Calculated properties

According to PBEsol+DMFT, Sr substituting for V in VPt3 (Pm-3m) (1 in 8) has a largest screened d-shell local moment in the paramagnetic phase of 1.322 Bohr magnetons and a maximum short-time (τ = 0) d-shell moment of 2.206 Bohr magnetons.